Relaxed structures from a DFT study of these cases:
- C on O's site with added H near the interface of amorphous HfO2 on amorphous InGaZn4O7
- C on O's site near the interface of amorphous HfO2 on amorphous InGaZn4O7

They can include metastable forms and reference structures, such as a clean host or a free molecule. Learned potentials proposed many of the starting structures, and made any amorphous part.

A periodic cell (CGa11HHf40In11O156Zn44, charge +3), relaxed in HSE06:
264
Lattice="11 0 0 0 11 0 0 0 26.5684" pbc="T T T"
O 4.361 8.497 0.146
O 10.933 7.049 0.523
In 1.549 2.444 0.786
O 2.826 6.422 0.766
O 9.73 9.441 0.907
O 6.743 8.884 0.971
Zn 0.192 10.72 1.031
Zn 7.353 7.04 1.074
O 6.222 5.472 1.313
Zn 5.92 1.692 1.376
O 1.182 4.372 1.371
Zn 2.849 8.352 1.437
O 5.139 10.892 1.53
In 7.98 10.428 1.557
O 1.837 9.911 1.699
Zn 4.514 6.011 1.939
O 10.936 1.499 1.971
Zn 10.253 7.927 2.144
Zn 3.341 0.031 2.221
O 7.838 1.319 2.315
O 2.638 1.868 2.493
O 5.481 3.145 2.558
O 8.953 3.953 2.579
Zn 1.757 5.602 2.645
Zn 5.51 9.129 2.571
Ga 9.362 2.192 2.731
Zn 6.989 4.27 2.665
O 8.549 7.114 2.744
O 4.232 7.726 2.898
O 3.477 5.276 3.511
O 0.267 6.499 3.54
O 7.068 9.871 3.608
Zn 1.017 1.615 3.663
In 3.853 3.118 3.748
In 9.271 5.508 3.904
O 10.261 9.132 4.05
O 4.072 10.596 4.084
Zn 8.242 8.479 4.185
Zn 5.916 0.213 4.483
O 10.056 1.732 4.468
O 7.304 4.921 4.57
Ga 3.689 6.96 4.603
O 2.243 8.326 4.678
Ga 0.446 7.906 4.767
O 2.023 3.047 4.942
O 5.244 2.079 5.033
Zn 10.192 10.826 5.051
Ga 2.788 10.017 5.19
O 1.337 0.252 5.27
Zn 6.568 3.404 5.454
Zn 1.196 4.774 5.561
O 10.245 4.783 5.665
O 5.14 7.427 5.664
O 8.342 7.367 5.784
O 2.629 5.966 5.978
Zn 6.618 6.181 5.985
Zn 9.718 2.877 6.078
Ga 1.699 1.805 6.314
O 0.281 7.459 6.518
O 6.162 10.925 6.51
O 9.028 10.532 6.558
O 7.895 2.501 6.794
O 5.452 4.537 6.771
Zn 5.28 9.044 6.758
Zn 4.993 1.504 6.855
O 3.336 9.511 6.92
Zn 8.292 8.837 7.117
Ga 7.747 0.669 7.223
O 0.312 2.557 7.169
In 9.681 6.263 7.215
Zn 2.091 7.574 7.22
O 3.132 1.377 7.365
Zn 3.793 5.242 7.384
O 7.704 5.614 7.826
H 0.217 0.123 8.238
O 6.559 8.649 8.204
C 1.033 10.379 8.312
In 6.696 3.905 8.398
Ga 2.971 10.792 8.393
O 0.699 9.206 8.491
O 5.474 2.222 8.592
O 3.331 6.889 8.556
O 9.045 7.822 8.646
Zn 0.655 3.597 8.795
O 2.615 4.203 8.811
O 10.672 5.281 8.783
O 7.891 0.448 9.064
Zn 3.599 2.593 9.25
In 7.063 6.86 9.404
O 4.291 10.11 9.52
Zn 4.25 8.199 9.614
O 5.494 5.301 9.901
O 2.602 1.027 10.019
In 10.037 8.998 9.965
In 6.736 9.889 9.978
Zn 9.121 1.631 10.051
O 10.962 2.333 10.109
O 7.677 3.222 10.259
In 3.144 5.624 10.297
Zn 6.183 1.917 10.43
Ga 10.274 6.018 10.386
O 10.424 10.893 10.611
O 0.206 7.533 10.812
O 5.919 8.07 10.77
Ga 1.001 0.815 10.908
O 8.44 6.249 10.897
O 4.404 2.774 11.059
O 6.072 0.286 11.344
O 3.438 7.497 11.307
O 8.403 9.262 11.326
Zn 5.442 4.314 11.517
In 3.892 10.972 11.526
Zn 8.404 4.421 11.65
O 10.472 4.765 11.73
Zn 1.726 8.291 11.862
O 1.867 10.252 11.876
Zn 10.676 2.903 12.009
O 2.469 4.806 12.113
Zn 9.314 10.751 12.285
O 9.067 1.725 12.354
Zn 2.917 2.788 12.364
Zn 8.203 7.605 12.402
Ga 4.934 7.883 12.537
O 1.152 1.804 12.588
Zn 0.742 5.488 13.042
O 4.802 9.668 13.048
Zn 6.397 10.935 13.24
O 3.945 1.144 13.312
O 5.235 4.26 13.383
O 6.543 7.281 13.385
O 1.24 7.309 13.472
O 8.191 4.258 13.567
Zn 1.162 10.935 13.694
O 10.313 10.089 13.81
Ga 8.327 2.439 13.944
Zn 3.529 5.226 13.907
O 9.257 6.867 13.935
O 6.636 1.759 14.004
O 4.02 7.141 13.997
Zn 6.556 5.398 14.083
Zn 10.622 8.18 14.234
O 2.94 3.261 14.349
O 7.558 9.791 14.259
O 10.931 4.345 14.545
Zn 3.954 10.585 14.626
Hf 4.873 2.421 14.735
O 2.277 9.718 14.832
Hf 1.199 2.844 15.139
O 9.454 1.694 15.24
Hf 2.438 7.617 15.212
Hf 9.271 5.362 15.326
Hf 6.985 8.126 15.378
O 1.18 0.921 15.456
Hf 9.077 10.554 15.475
O 2.629 5.68 15.714
O 7.267 6.111 15.745
O 0.549 7.801 15.949
O 4.773 0.777 15.998
O 5.007 3.819 16.148
O 8.135 3.868 16.194
O 8.708 8.544 16.186
O 7.653 0.489 16.598
O 5.863 9.031 16.744
O 10.54 10.056 16.693
Hf 1.531 10.279 16.846
O 1.805 3.322 16.903
O 2.998 8.651 16.935
O 9.786 6.033 17.139
O 5.066 6.285 17.094
Hf 8.735 2.218 17.256
Hf 3.34 4.793 17.381
Hf 6.521 4.756 17.423
Hf 10.339 7.965 17.549
Hf 5.863 0.078 17.627
O 1.934 0.743 18.069
O 10.22 3.536 18.061
Hf 4.446 7.852 18.095
O 10.061 1.041 18.331
O 7.195 2.862 18.319
O 0.821 9.107 18.507
Hf 0.837 2.293 18.57
O 4.884 4.244 18.637
O 2.954 6.359 18.655
O 7.635 5.866 18.761
O 4.707 9.864 18.815
O 8.914 8.629 18.954
O 7.356 0.205 19.058
O 5.072 1.46 19.183
O 2.264 3.846 19.248
Hf 9.519 5.144 19.22
O 0.169 6.703 19.291
Hf 9.206 10.62 19.6
O 5.578 7.45 19.82
Hf 4.128 3.201 20.153
Hf 7.116 1.97 20.323
Hf 1.718 5.612 20.279
Hf 7.635 7.665 20.268
O 8.593 3.593 20.369
Hf 1.066 8.789 20.426
O 0.547 1.961 20.526
Hf 4.338 10.917 20.49
O 2.378 10.297 20.589
O 10.854 4.635 20.787
O 8.874 1.096 20.881
O 8.886 6.353 20.979
O 10.784 10.275 20.963
O 3.306 1.603 21.137
O 2.533 7.491 21.052
O 5.841 3.361 21.155
O 3.461 4.857 21.335
O 8.255 9.489 21.267
O 6.08 0.495 21.446
Hf 9.921 2.712 21.586
Hf 4.677 7.292 21.692
O 4.696 9.371 21.813
Hf 1.554 0.729 21.857
O 10.917 7.85 22.029
O 6.68 7.914 22.161
O 1.31 5.718 22.448
Hf 10.097 5.871 22.558
O 7.805 2.483 22.702
O 5.738 5.819 22.661
Hf 6.549 9.971 22.679
Hf 9.893 9.776 22.84
O 1.578 2.956 22.857
O 1.426 9.642 22.935
O 10.781 1.014 22.971
Hf 6.467 3.992 23.019
O 10.21 3.859 23.23
Hf 2.786 4.387 23.227
Hf 1.599 7.599 23.329
O 3.639 7.293 23.439
O 8.214 5.394 23.51
O 4.548 3.361 23.633
O 8.249 10.765 23.563
O 2.49 0.787 23.707
O 8.878 8.114 23.719
Hf 7.063 7.025 24.097
O 5.686 0.523 24.252
Hf 0.377 2.363 24.506
O 10.981 6.661 24.482
O 6.074 8.85 24.506
Hf 7.701 1.388 24.633
Hf 4.048 1.732 24.85
O 10.703 9.667 24.773
Zn 9.017 4.045 24.921
O 2.469 5.568 24.881
Hf 1.794 10.332 24.918
O 7.087 3.448 25.003
O 9.463 1.985 25.171
O 2.106 8.335 25.205
O 5.563 6.046 25.284
O 2.303 2.864 25.423
Hf 3.854 7.052 25.484
Hf 9.855 8.036 25.608
O 10.868 4.044 25.694
O 3.61 10.907 25.796
O 8.172 6.991 25.892
O 0.847 0.808 26.026
Hf 5.514 10.078 26.087
O 7.208 0.323 26.339
Zn 5.832 4.302 26.281
Hf 0.983 5.56 26.282
O 4.962 2.537 26.42

A periodic cell (CGa11Hf40In11O156Zn44, charge +6), relaxed in r2SCAN:
263
Lattice="11 0 0 0 11 0 0 0 26.5684" pbc="T T T"
Zn 10.068 0.366 0.089
O 5.064 2.71 0.059
O 4.617 8.635 0.208
O 0.031 7.217 0.574
O 2.983 6.445 0.652
O 9.558 9.562 0.893
In 1.453 2.474 1.031
Zn 7.352 7.004 1.251
O 6.164 5.455 1.449
O 5.505 10.939 1.444
O 1.232 4.472 1.516
Zn 2.665 8.194 1.493
Zn 3.532 0.116 1.56
Zn 5.992 1.899 1.582
O 1.994 9.921 1.578
In 7.733 10.402 1.725
O 10.855 1.301 1.938
O 7.943 1.454 1.999
Zn 4.395 5.909 2.094
O 3.017 1.843 2.168
Zn 10.335 8.105 2.204
O 6.776 8.576 2.242
O 9.056 3.956 2.645
O 8.759 7.072 2.735
Zn 5.015 9.093 2.651
Ga 9.43 2.188 2.762
Zn 7.091 4.33 2.75
Zn 0.845 10.785 2.833
O 3.839 7.595 3.014
O 5.71 3.04 3.118
Zn 1.617 5.106 3.26
O 3.555 5.144 3.71
O 0.4 6.586 3.657
In 3.704 2.918 3.799
O 10.711 9.369 3.822
In 9.392 5.55 3.938
Zn 7.744 8.323 3.979
O 7.751 10.381 3.976
O 4.496 10.276 4.085
O 1.667 3.31 4.446
O 1.807 0.426 4.489
Zn 6.075 0.287 4.55
O 9.984 1.672 4.591
O 7.353 4.91 4.662
Zn 9.501 10.706 4.694
Ga 3.575 6.878 4.79
Ga 0.542 8.017 4.847
Ga 3.007 10.183 5.124
Ga 0.823 1.784 5.221
Zn 6.188 3.423 5.235
O 2.342 8.442 5.219
O 4.924 1.892 5.267
O 10.171 4.828 5.716
O 8.153 7.556 5.7
O 5.059 7.443 5.783
Zn 1.164 4.544 5.963
Zn 6.572 6.175 5.989
Zn 9.496 3.055 6.135
O 2.488 5.931 6.18
O 0.058 7.587 6.537
O 6.362 10.804 6.518
O 5.34 4.549 6.7
O 0.394 10.977 6.691
O 7.808 2.506 6.85
O 0.439 2.758 6.779
Zn 5.389 9.042 6.795
O 9.198 10.565 6.768
O 3.655 10.414 6.916
Zn 4.797 1.058 6.979
In 9.612 6.235 7.209
Zn 8.274 8.714 7.23
Ga 7.691 0.735 7.329
Zn 1.913 7.524 7.328
C 10.433 10.748 7.423
Zn 3.787 5.25 7.555
O 7.629 5.652 7.76
In 6.601 3.873 8.271
O 6.61 8.619 8.329
O 5.26 2.146 8.474
O 1.577 8.935 8.597
Ga 2.738 10.305 8.554
Zn 0.601 3.313 8.653
O 10.479 4.936 8.674
O 3.41 6.829 8.708
O 9.227 7.768 8.708
O 10.395 10.662 8.68
O 2.433 4.162 8.863
O 7.786 0.509 9.121
Zn 3.467 2.591 9.218
O 2.286 0.947 9.299
In 7.053 6.723 9.483
Zn 4.342 8.082 9.849
In 10.762 8.748 9.755
O 4.139 10.008 9.77
O 5.641 5.099 9.854
O 10.813 2.044 10.02
Zn 8.938 1.684 10.137
O 7.667 3.165 10.14
In 7.136 9.744 10.122
Zn 6.199 1.835 10.209
Ga 10.228 5.714 10.286
In 2.45 5.864 10.313
Ga 0.951 0.652 10.531
O 0.601 6.923 10.607
O 8.508 6.135 10.93
O 6.085 8.048 10.89
O 4.291 2.336 10.982
O 8.931 9.137 11.176
O 0.834 9.931 11.204
O 6.393 0.303 11.325
Zn 4.872 4.281 11.386
In 4.266 0.148 11.495
Zn 8.272 4.288 11.589
O 3.548 7.506 11.625
O 10.526 4.502 11.681
O 2.814 4.611 11.925
Zn 10.719 2.669 11.995
Zn 1.929 8.491 12.149
O 1.215 1.435 12.3
O 9.136 1.531 12.39
Zn 2.799 2.625 12.372
Zn 8.358 7.589 12.413
Zn 9.239 10.526 12.489
Ga 5.116 7.984 12.674
O 4.974 9.809 12.999
Zn 0.222 5.588 13.118
Zn 6.48 0.096 13.298
O 3.909 1.151 13.326
O 5.056 4.206 13.345
O 6.694 7.168 13.386
O 8.221 4.152 13.493
O 1.347 7.103 13.491
Zn 1.072 10.935 13.666
Zn 3.241 5.041 13.817
Zn 6.563 5.225 13.837
O 9.55 6.671 13.796
O 7.81 9.892 13.82
O 2.371 9.486 13.923
Ga 8.422 2.359 14.028
O 10.408 9.98 13.976
O 6.635 1.871 14.075
Zn 10.723 8.109 14.327
O 2.674 3.139 14.351
O 10.872 4.217 14.581
O 4.552 7.745 14.566
Zn 3.908 10.525 14.596
Hf 4.807 2.455 14.713
Hf 2.546 7.75 15.137
O 9.672 1.698 15.298
Hf 0.995 2.669 15.279
Hf 9.227 5.257 15.317
O 1.37 0.687 15.473
O 2.819 5.773 15.541
Hf 8.904 10.264 15.491
O 7.214 5.853 15.613
Hf 6.451 7.742 15.566
O 4.704 0.795 15.966
O 0.697 7.973 16.045
O 8.427 8.384 16.021
O 4.897 3.879 16.149
O 8.156 3.713 16.158
O 7.592 0.51 16.425
O 3.007 9.035 16.735
O 10.367 9.979 16.848
O 1.726 3.35 16.931
O 5.839 9.211 16.869
O 9.762 6.031 17.048
O 5.372 6.669 17.023
Hf 1.387 10.33 17.07
Hf 8.713 2.091 17.287
Hf 3.256 4.793 17.287
Hf 6.542 4.749 17.383
Hf 5.81 0.144 17.57
Hf 10.324 7.917 17.582
O 10.179 3.541 18.125
Hf 4.396 8.049 18.114
O 1.882 0.809 18.222
O 7.221 2.994 18.335
O 10.148 1.064 18.374
O 2.943 6.489 18.384
O 4.847 4.461 18.568
Hf 0.805 2.389 18.715
O 7.633 5.897 18.728
O 0.798 9.11 18.686
O 7.446 0.431 18.889
O 8.888 8.642 18.891
O 4.592 10.028 18.858
O 5.081 1.627 19.207
Hf 9.494 5.134 19.24
O 0.113 6.614 19.165
O 2.265 3.985 19.252
Hf 9.202 10.639 19.604
O 5.518 7.529 19.766
Hf 4.18 3.387 20.142
Hf 1.691 5.755 20.226
Hf 7.598 7.669 20.18
Hf 7.119 2.08 20.291
Hf 4.333 0.107 20.533
O 8.551 3.696 20.469
Hf 1.131 9.023 20.618
O 0.542 2.11 20.668
O 2.37 10.545 20.798
O 8.854 1.185 20.858
O 10.842 4.723 20.855
O 2.588 7.609 20.862
O 8.899 6.446 20.98
O 8.096 9.557 21.088
O 10.677 10.374 21.056
O 3.343 1.851 21.188
O 5.868 3.477 21.205
O 3.518 5.075 21.29
O 6.104 0.613 21.441
Hf 9.854 2.775 21.697
Hf 4.651 7.359 21.675
O 4.733 9.459 21.745
Hf 1.642 1.02 22.047
O 6.698 7.911 22.115
O 10.944 7.959 22.098
O 1.332 5.876 22.413
Hf 10.121 5.972 22.545
Hf 6.628 9.977 22.512
O 5.699 5.888 22.709
O 7.877 2.577 22.81
O 1.714 3.12 23.027
Hf 9.977 9.896 22.986
O 10.836 1.208 23.108
Hf 6.489 4.104 23.076
O 1.329 9.755 23.093
Hf 2.88 4.649 23.216
O 10.225 3.958 23.34
O 3.606 7.373 23.421
O 8.257 10.911 23.433
Hf 1.556 7.664 23.518
O 8.226 5.543 23.553
O 2.646 0.869 23.838
O 4.581 3.558 23.782
O 8.855 8.311 23.807
Hf 7.059 7.157 24.115
O 5.659 0.83 24.446
O 6.019 8.991 24.385
O 10.936 6.81 24.548
Hf 7.714 1.448 24.637
Hf 0.405 2.62 24.638
O 2.387 5.783 24.846
Zn 9.003 4.268 25.014
O 10.661 9.875 24.967
Hf 4 2.048 25.073
O 7.178 3.544 25.074
Hf 1.803 10.49 25.063
O 5.617 6.152 25.31
O 2.218 8.517 25.315
O 9.489 1.869 25.427
Hf 3.941 7.22 25.54
O 2.264 3.09 25.634
O 10.769 4.208 25.836
Hf 9.793 8.175 25.756
Hf 5.534 10.297 25.913
O 3.602 0.156 26.037
O 0.86 1.015 26.032
O 8.043 7.243 26.028
O 7.431 10.961 26.167
Zn 5.926 4.445 26.331
Hf 1.057 5.642 26.447

A periodic cell (CGa11HHf40In11O156Zn44, charge +7), relaxed in r2SCAN:
264
Lattice="11 0 0 0 11 0 0 0 26.5684" pbc="T T T"
Zn 10.077 0.361 0.085
O 5.073 2.708 0.062
O 4.63 8.636 0.218
O 2.995 6.446 0.644
O 0.05 7.217 0.59
O 9.571 9.558 0.906
In 1.46 2.477 1.027
Zn 7.368 7.003 1.249
O 6.18 5.458 1.44
Zn 3.539 0.125 1.542
O 1.244 4.474 1.51
Zn 2.662 8.194 1.47
O 5.513 10.932 1.453
Zn 6.019 1.895 1.567
O 2.006 9.923 1.579
In 7.742 10.389 1.722
O 10.868 1.297 1.945
O 7.953 1.44 1.997
Zn 4.412 5.93 2.063
O 3.007 1.833 2.183
Zn 10.34 8.103 2.21
O 6.787 8.566 2.248
O 9.069 3.949 2.644
Zn 5.017 9.101 2.617
Zn 7.11 4.341 2.739
O 8.774 7.059 2.744
Ga 9.435 2.181 2.752
Zn 0.843 10.771 2.824
O 3.84 7.606 3.005
O 5.743 3.041 3.102
Zn 1.643 5.121 3.238
O 3.584 5.149 3.681
O 0.415 6.567 3.694
In 3.737 2.945 3.763
O 10.721 9.347 3.832
In 9.416 5.532 3.938
Zn 7.758 8.312 3.976
O 7.765 10.371 3.981
O 4.526 10.244 4.111
O 1.687 3.324 4.421
Zn 6.095 0.288 4.536
O 1.782 0.395 4.511
O 9.991 1.667 4.589
O 7.371 4.912 4.663
Zn 9.516 10.7 4.689
Ga 3.607 6.866 4.763
Ga 0.558 8.01 4.861
Ga 3.018 10.175 5.107
Ga 0.839 1.815 5.153
O 4.939 1.905 5.234
Zn 6.213 3.425 5.224
O 2.361 8.428 5.249
O 10.181 4.814 5.734
O 8.179 7.549 5.707
O 5.071 7.432 5.785
Zn 1.163 4.529 5.944
Zn 6.578 6.165 5.987
Zn 9.504 3.033 6.143
O 2.538 5.867 6.146
O 6.34 10.821 6.521
O 0.119 7.563 6.577
O 5.351 4.542 6.706
Zn 5.375 9.06 6.747
O 0.293 10.717 6.658
O 0.448 2.693 6.765
O 9.092 10.584 6.779
Zn 4.798 1.116 6.945
O 7.8 2.525 6.862
O 3.673 10.449 6.907
In 9.608 6.246 7.205
Zn 8.163 8.713 7.223
Zn 1.971 7.4 7.295
Ga 7.634 0.769 7.364
C 10.31 10.659 7.413
Zn 3.797 5.224 7.571
H 1.06 9.511 7.622
O 7.627 5.663 7.768
In 6.604 3.882 8.281
O 6.533 8.628 8.349
O 1.556 9.093 8.361
O 5.254 2.146 8.484
Zn 0.595 3.295 8.63
Ga 2.88 10.395 8.58
O 10.461 4.911 8.658
O 3.344 6.873 8.7
O 9.173 7.799 8.684
O 10.314 10.616 8.674
O 2.429 4.178 8.859
O 7.751 0.529 9.153
Zn 3.475 2.625 9.239
O 2.285 0.981 9.283
In 7.071 6.724 9.495
O 5.6 5.126 9.846
O 4.12 9.968 9.848
Zn 4.393 8.03 9.859
In 10.607 8.747 9.859
O 10.802 2.024 10.009
In 7.093 9.761 10.139
Zn 8.918 1.699 10.174
Zn 6.185 1.847 10.239
O 7.646 3.187 10.153
Ga 10.244 5.675 10.28
In 2.441 5.86 10.331
Ga 0.954 0.65 10.521
O 0.59 6.944 10.511
O 8.536 6.142 10.932
O 6.104 8.04 10.914
O 4.28 2.331 11.001
O 0.901 9.885 11.081
O 8.901 9.161 11.203
O 6.377 0.312 11.359
Zn 4.865 4.291 11.397
In 4.263 0.151 11.56
Zn 8.265 4.297 11.605
O 3.559 7.488 11.619
O 10.568 4.495 11.68
O 2.807 4.601 11.923
Zn 10.713 2.655 12.006
Zn 1.954 8.499 12.153
O 1.207 1.398 12.286
O 9.113 1.565 12.407
Zn 2.778 2.619 12.391
Zn 8.343 7.587 12.45
Zn 9.2 10.578 12.513
Ga 5.108 7.977 12.704
O 4.978 9.804 13.038
Zn 0.216 5.576 13.147
Zn 6.478 0.105 13.347
O 5.039 4.205 13.349
O 3.877 1.144 13.362
O 6.684 7.156 13.404
O 8.212 4.171 13.494
O 1.349 7.099 13.458
Zn 1.074 10.943 13.708
Zn 3.227 5.036 13.822
O 9.547 6.666 13.8
O 7.813 9.885 13.812
Zn 6.546 5.213 13.86
O 2.364 9.48 13.909
O 10.411 9.974 13.943
O 6.62 1.888 14.09
Ga 8.406 2.4 14.108
Zn 10.724 8.108 14.316
O 2.64 3.141 14.352
O 10.852 4.216 14.591
O 4.536 7.727 14.573
Zn 3.894 10.507 14.642
Hf 4.788 2.46 14.73
Hf 2.522 7.74 15.14
O 9.704 1.683 15.307
Hf 0.966 2.669 15.302
Hf 9.215 5.263 15.337
O 1.39 0.692 15.495
O 2.807 5.768 15.54
Hf 8.913 10.245 15.489
O 7.205 5.838 15.633
Hf 6.438 7.735 15.581
O 4.701 0.8 15.98
O 0.676 7.871 16.028
O 8.41 8.373 16.007
O 8.163 3.659 16.108
O 4.881 3.883 16.156
O 7.596 0.499 16.394
O 2.985 9.058 16.714
O 10.403 9.935 16.805
O 1.703 3.367 16.941
O 5.826 9.216 16.864
O 5.358 6.675 17.031
O 9.73 6.008 17.084
Hf 1.396 10.365 17.113
Hf 8.713 2.066 17.313
Hf 3.241 4.804 17.294
Hf 6.528 4.752 17.399
Hf 5.815 0.151 17.566
Hf 10.346 7.898 17.593
Hf 4.384 8.058 18.118
O 10.155 3.518 18.155
O 1.923 0.84 18.251
O 10.189 1.022 18.343
O 7.239 3.035 18.34
O 2.932 6.506 18.378
O 4.838 4.477 18.57
Hf 0.806 2.399 18.729
O 7.612 5.907 18.741
O 0.806 9.114 18.697
O 7.485 0.501 18.837
O 4.589 10.042 18.849
O 8.895 8.641 18.872
O 5.093 1.638 19.202
O 0.115 6.611 19.169
O 2.262 3.995 19.258
Hf 9.477 5.138 19.252
Hf 9.201 10.635 19.605
O 5.503 7.54 19.762
Hf 4.182 3.398 20.145
Hf 1.686 5.759 20.239
Hf 7.587 7.675 20.163
Hf 7.12 2.096 20.295
Hf 4.329 0.119 20.525
O 8.539 3.718 20.497
Hf 1.133 9.031 20.637
O 0.538 2.11 20.677
O 8.862 1.2 20.838
O 2.361 10.56 20.807
O 10.836 4.727 20.862
O 2.585 7.612 20.869
O 8.905 6.469 20.976
O 8.003 9.587 21.005
O 10.642 10.346 21.067
O 3.348 1.864 21.187
O 5.867 3.49 21.206
O 3.522 5.082 21.294
O 6.097 0.63 21.431
Hf 9.852 2.781 21.703
Hf 4.654 7.363 21.677
O 4.728 9.469 21.737
Hf 1.655 1.04 22.06
O 6.704 7.916 22.115
O 10.954 7.955 22.117
O 1.335 5.872 22.42
Hf 10.119 5.977 22.544
Hf 6.617 9.986 22.497
O 5.703 5.894 22.71
O 7.878 2.57 22.805
O 1.719 3.116 23.029
Hf 10.002 9.899 23.021
O 10.845 1.204 23.116
Hf 6.498 4.111 23.075
O 1.332 9.755 23.103
Hf 2.888 4.646 23.218
O 10.229 3.958 23.348
O 3.614 7.386 23.422
O 8.265 10.905 23.413
Hf 1.565 7.658 23.527
O 8.232 5.546 23.55
O 2.664 0.867 23.842
O 4.59 3.561 23.784
O 8.873 8.315 23.813
Hf 7.068 7.164 24.111
O 5.67 0.828 24.442
O 6.015 8.987 24.384
Hf 7.724 1.444 24.626
Hf 0.406 2.622 24.643
O 10.948 6.805 24.568
O 2.401 5.79 24.842
Zn 9.008 4.273 25.017
O 10.676 9.878 24.993
Hf 4.011 2.051 25.072
O 7.189 3.54 25.07
Hf 1.819 10.491 25.07
O 5.631 6.153 25.308
O 2.229 8.519 25.325
O 9.496 1.86 25.428
Hf 3.959 7.226 25.534
O 2.274 3.095 25.63
O 10.773 4.206 25.844
Hf 9.806 8.167 25.768
Hf 5.548 10.295 25.908
O 3.616 0.157 26.04
O 0.873 1.018 26.038
O 8.056 7.242 26.029
O 7.441 10.954 26.165
Zn 5.938 4.443 26.325
Hf 1.066 5.644 26.437
